First-principles data

r²SCAN gives cristobalite-type boron arsenate [I-4, tetragonal] an average linear thermal expansion coefficient at 300 K of 5.2 10⁻⁶/K, an average linear thermal expansion coefficient between 300 and 1000 K of 7.4 10⁻⁶/K, a full-QHA average linear expansion coefficient α at 300 K of 5.2 10⁻⁶/K, an average Gruneisen parameter at 300 K of 0.40, a thermal pressure coefficient at 300 K of 0.84 MPa/K and a ZPE-induced relative change in equilibrium volume of 1.05 % of volume.